Computed values

SevenNet-0+D3(BJ) (machine-learned potential) gives SnZn3CdO6 [R3m, No. 160] a second-order elastic constant C44 of 29.70 GPa, a Poisson's ratio (Voigt–Reuss–Hill average) of 0.393, a longitudinal wave velocity of the polycrystalline aggregate of 5.391 km/s, an aggregate shear-wave velocity VS of 2.261 km/s and a Debye characteristic temperature from elastic data of 324.7 K. SevenNet-l3i5 (machine-learned potential) gives Y2SnN [R-3m] a second-order elastic constant C44 of 49.32 GPa, a Poisson's ratio (Voigt–Reuss–Hill average) of 0.320, a longitudinal wave velocity of the polycrystalline aggregate of 5.107 km/s, an aggregate shear-wave velocity VS of 2.630 km/s and a Debye characteristic temperature from elastic data of 318.3 K. DFT (LDA) predicts that AlYScMg [F-43m, No. 216] has a second-order elastic constant C44 of 71.01 GPa, a Poisson's ratio (Voigt–Reuss–Hill average) of 0.242, a longitudinal wave velocity of the polycrystalline aggregate of 5.825 km/s, an aggregate shear-wave velocity VS of 3.400 km/s and a Debye characteristic temperature from elastic data of 404.5 K. SevenNet-0 (machine-learned potential) gives SbRhF6 [R-3] a second-order elastic constant C44 of 38.70 GPa, a Poisson's ratio (Voigt–Reuss–Hill average) of 0.105, a longitudinal wave velocity of the polycrystalline aggregate of 3.332 km/s, an aggregate shear-wave velocity VS of 2.214 km/s and a Debye characteristic temperature from elastic data of 293.1 K. PET-OMAD-S (machine-learned potential) predicts that BaCa2La [P4/mmm] has a second-order elastic constant C44 of 19.86 GPa, a Poisson's ratio (Voigt–Reuss–Hill average) of 0.170, a longitudinal wave velocity of the polycrystalline aggregate of 3.179 km/s, an aggregate shear-wave velocity VS of 2.006 km/s and a Debye characteristic temperature from elastic data of 187.8 K. PET-OMat-S (machine-learned potential) gives AgYLaNa [P4mm, No. 99] a second-order elastic constant C44 of 15.66 GPa, a Poisson's ratio (Voigt–Reuss–Hill average) of 0.251, a longitudinal wave velocity of the polycrystalline aggregate of 2.709 km/s, an aggregate shear-wave velocity VS of 1.562 km/s and a Debye characteristic temperature from elastic data of 165.5 K. PET-OMat-S (machine-learned potential) predicts that Ga7P4As2Sb [R3m, No. 160] has a second-order elastic constant C44 of 35.20 GPa, a Poisson's ratio (Voigt–Reuss–Hill average) of 0.244, a Vickers hardness predicted by an empirical model of 5.908 GPa, a longitudinal wave velocity of the polycrystalline aggregate of 5.021 km/s, an aggregate shear-wave velocity VS of 2.923 km/s and a Debye characteristic temperature from elastic data of 340.0 K. MACE-MPA-0 (machine-learned potential) predicts that Cu2Ti [P6/mmm, No. 191] has a second-order elastic constant C44 of 28.73 GPa, a Poisson's ratio (Voigt–Reuss–Hill average) of 0.347, a longitudinal wave velocity of the polycrystalline aggregate of 5.476 km/s, an aggregate shear-wave velocity VS of 2.647 km/s and a Debye characteristic temperature from elastic data of 371.4 K. MACE-MPA-0 (machine-learned potential) gives ZrCe2CaO6 [R-3, No. 148] a second-order elastic constant C44 of 39.60 GPa, a Poisson's ratio (Voigt–Reuss–Hill average) of 0.279, a longitudinal wave velocity of the polycrystalline aggregate of 5.242 km/s, an aggregate shear-wave velocity VS of 2.903 km/s and a Debye characteristic temperature from elastic data of 386.1 K. PET-MAD-S 1.6 (machine-learned potential) gives RhZnTlI6 [P312, No. 149] a second-order elastic constant C44 of 5.87 GPa, a Poisson's ratio (Voigt–Reuss–Hill average) of 0.301, a longitudinal wave velocity of the polycrystalline aggregate of 2.086 km/s, an aggregate shear-wave velocity VS of 1.112 km/s and a Debye characteristic temperature from elastic data of 109.8 K. PET-MAD-S 1.6 (machine-learned potential) predicts that RhCdTlI6 [P312, No. 149] has a second-order elastic constant C44 of 7.10 GPa, a Poisson's ratio (Voigt–Reuss–Hill average) of 0.316, a longitudinal wave velocity of the polycrystalline aggregate of 2.010 km/s, an aggregate shear-wave velocity VS of 1.043 km/s and a Debye characteristic temperature from elastic data of 101.8 K. PET-OMAD-S (machine-learned potential) gives Zr2MgC [R-3m, No. 166] a second-order elastic constant C44 of 34.47 GPa, a Poisson's ratio (Voigt–Reuss–Hill average) of 0.244, a longitudinal wave velocity of the polycrystalline aggregate of 5.349 km/s, an aggregate shear-wave velocity VS of 3.114 km/s and a Debye characteristic temperature from elastic data of 389.6 K. PET-OMAD-S (machine-learned potential) gives AuCuPt2 [I4/mmm, No. 139] a second-order elastic constant C44 of 58.16 GPa and a Poisson's ratio (Voigt–Reuss–Hill average) of 0.399. DFT-PBEsol predicts that AlPdPtMg [F-43m, No. 216] has a second-order elastic constant C44 of 81.51 GPa, a direction-averaged Drude plasma frequency of 7.656 eV, a mean ρ0 × λ over crystal directions of 8.169 10⁻¹⁶ Ω m² and a Poisson's ratio (Voigt–Reuss–Hill average) of 0.395. PET-OMAD-S (machine-learned potential) gives AgGaSnS4 [I-4] a second-order elastic constant C44 of 25.07 GPa, a Poisson's ratio (Voigt–Reuss–Hill average) of 0.275, a longitudinal wave velocity of the polycrystalline aggregate of 3.644 km/s, an aggregate shear-wave velocity VS of 2.031 km/s and a Debye characteristic temperature from elastic data of 235.8 K. PET-MAD-S 1.6 (machine-learned potential) predicts that KFrCl2 [R-3m, No. 166] has a second-order elastic constant C44 of 9.46 GPa, a Poisson's ratio (Voigt–Reuss–Hill average) of 0.292, a longitudinal wave velocity of the polycrystalline aggregate of 2.597 km/s, an aggregate shear-wave velocity VS of 1.407 km/s and a Debye characteristic temperature from elastic data of 138.7 K. SevenNet-0 (machine-learned potential) gives Sn2Au2MgSr [P-3m1, No. 164] a second-order elastic constant C44 of 9.24 GPa, a Poisson's ratio (Voigt–Reuss–Hill average) of 0.400, a longitudinal wave velocity of the polycrystalline aggregate of 2.807 km/s, an aggregate shear-wave velocity VS of 1.144 km/s and a Debye characteristic temperature from elastic data of 132.2 K. SevenNet-0 (machine-learned potential) predicts that MAX-phase GaZr2C has a second-order elastic constant C44 of 44.48 GPa, a Poisson's ratio (Voigt–Reuss–Hill average) of 0.344, a longitudinal wave velocity of the polycrystalline aggregate of 5.291 km/s, an aggregate shear-wave velocity VS of 2.583 km/s and a Debye characteristic temperature from elastic data of 333.4 K. MACE-MPA-0 (machine-learned potential) gives Ag2CuAsS4 [I-42m] a second-order elastic constant C44 of 20.95 GPa, a Poisson's ratio (Voigt–Reuss–Hill average) of 0.368, a longitudinal wave velocity of the polycrystalline aggregate of 3.961 km/s, an aggregate shear-wave velocity VS of 1.808 km/s and a Debye characteristic temperature from elastic data of 217.8 K. DFT-PBEsol gives CuHg2GaTe4 [I-4] a second-order elastic constant C44 of 26.48 GPa, a Poisson's ratio (Voigt–Reuss–Hill average) of 0.326, a longitudinal wave velocity of the polycrystalline aggregate of 3.213 km/s, an aggregate shear-wave velocity VS of 1.632 km/s and a Debye characteristic temperature from elastic data of 174.6 K. PET-OMAD-S (machine-learned potential) predicts that Al3AsSb2 [P3m1, No. 156] has a second-order elastic constant C44 of 26.22 GPa, a Poisson's ratio (Voigt–Reuss–Hill average) of 0.269, a Vickers hardness predicted by an empirical model of 4.470 GPa, a longitudinal wave velocity of the polycrystalline aggregate of 4.783 km/s, an aggregate shear-wave velocity VS of 2.688 km/s and a Debye characteristic temperature from elastic data of 296.9 K. PET-OMAD-S (machine-learned potential) gives In8P7As [R3m, No. 160] a second-order elastic constant C44 of 26.72 GPa, a Poisson's ratio (Voigt–Reuss–Hill average) of 0.291, a Vickers hardness predicted by an empirical model of 4.630 GPa, a longitudinal wave velocity of the polycrystalline aggregate of 4.619 km/s, an aggregate shear-wave velocity VS of 2.507 km/s and a Debye characteristic temperature from elastic data of 282.0 K. MACE-MPA-0 (machine-learned potential) gives Au2BaP4 [I4/mmm, No. 139] a second-order elastic constant C44 of 9.59 GPa and a Poisson's ratio (Voigt–Reuss–Hill average) of 0.424. PET-OMAD-S (machine-learned potential) gives Zr6Si2Al [P-62m, No. 189] a second-order elastic constant C44 of 56.01 GPa, a Poisson's ratio (Voigt–Reuss–Hill average) of 0.324, a longitudinal wave velocity of the polycrystalline aggregate of 5.362 km/s, an aggregate shear-wave velocity VS of 2.735 km/s and a Debye characteristic temperature from elastic data of 337.6 K. EAM (force field) predicts that TiNi4 [I4/m] has a second-order elastic constant C44 of 94.56 GPa, a Poisson's ratio (Voigt–Reuss–Hill average) of 0.323, a longitudinal wave velocity of the polycrystalline aggregate of 5.461 km/s, an aggregate shear-wave velocity VS of 2.792 km/s and a Debye characteristic temperature from elastic data of 407.9 K. PET-OMAD-S (machine-learned potential) gives Be4CsAs3 [P4/mmm, No. 123] a second-order elastic constant C44 of 33.74 GPa, a Poisson's ratio (Voigt–Reuss–Hill average) of 0.217, a longitudinal wave velocity of the polycrystalline aggregate of 4.606 km/s, an aggregate shear-wave velocity VS of 2.770 km/s and a Debye characteristic temperature from elastic data of 347.2 K. DFT-PBEsol gives Ti4GeC2P [P-6m2, No. 187] a second-order elastic constant C44 of 153.2 GPa, a Poisson's ratio (Voigt–Reuss–Hill average) of 0.217, a longitudinal wave velocity of the polycrystalline aggregate of 8.144 km/s, an aggregate shear-wave velocity VS of 4.894 km/s and a Debye characteristic temperature from elastic data of 691.8 K. PET-OMat-S (machine-learned potential) gives Pt2CuAl3 [P-3m1] a second-order elastic constant C44 of 32.09 GPa, a Poisson's ratio (Voigt–Reuss–Hill average) of 0.392, a longitudinal wave velocity of the polycrystalline aggregate of 4.365 km/s, an aggregate shear-wave velocity VS of 1.841 km/s and a Debye characteristic temperature from elastic data of 255.2 K. PET-OMAD-S (machine-learned potential) gives Al2Ag3Cu3 [P-62m, No. 189] a second-order elastic constant C44 of 48.57 GPa, a Poisson's ratio (Voigt–Reuss–Hill average) of 0.307, a longitudinal wave velocity of the polycrystalline aggregate of 4.738 km/s, an aggregate shear-wave velocity VS of 2.498 km/s and a Debye characteristic temperature from elastic data of 342.9 K. SevenNet-l3i5 (machine-learned potential) predicts that In3Hg2Au3Te8 [P-4, No. 81] has a second-order elastic constant C44 of 16.48 GPa, a Poisson's ratio (Voigt–Reuss–Hill average) of 0.369, a longitudinal wave velocity of the polycrystalline aggregate of 2.784 km/s, an aggregate shear-wave velocity VS of 1.270 km/s and a Debye characteristic temperature from elastic data of 129.9 K. GFN1-xTB (tight binding) predicts that GaAl2As3 [R3, No. 146] has a second-order elastic constant C44 of 23.53 GPa, a Poisson's ratio (Voigt–Reuss–Hill average) of 0.301, a Vickers hardness predicted by an empirical model of 4.392 GPa, a longitudinal wave velocity of the polycrystalline aggregate of 4.870 km/s, an aggregate shear-wave velocity VS of 2.600 km/s and a Debye characteristic temperature from elastic data of 306.7 K. PET-OMAD-S+D3(BJ) (machine-learned potential) predicts that TiP2S6 [R3, No. 146] has a second-order elastic constant C44 of 16.42 GPa and a Poisson's ratio (Voigt–Reuss–Hill average) of 0.157.